Computed values

Formula; Symmetry; Method; E_f [eV atom⁻¹]; lab value
Pb7TiO16; Immm, orthorhombic; HSE06; -1.03; -
MgPd6Tl; Fm-3m, cubic; r2SCAN; -0.33; -
CuInSeS; Cc, monoclinic; HSE06; -0.61; -
ThCr2Si2-type SmCo2P2; -; r2SCAN; -1.02; -
TiAl4C4; P-3m1; r2SCAN; -0.34; -
MnVO4; Cmcm, orthorhombic; HSE06; -2.17; -
LaNi5Ge2; Immm, orthorhombic; r2SCAN; -0.37; -
reidite (ZrSiO4); I41/a; r2SCAN; -3.35; ZrSiO4 (zircon, I41/amd): formation enthalpy -2031.5 kJ/mol (298 K)
Li4Ti3Sn2O12; C2/c; HSE06; -2.45; -
AgInSnS4; Imma, orthorhombic; r2SCAN; -0.56; -
Ra2Ta2O7; Cmcm, orthorhombic; r2SCANh; -3.20; -
CrTiNbSe4; Cm, monoclinic; r2SCAN; -0.98; -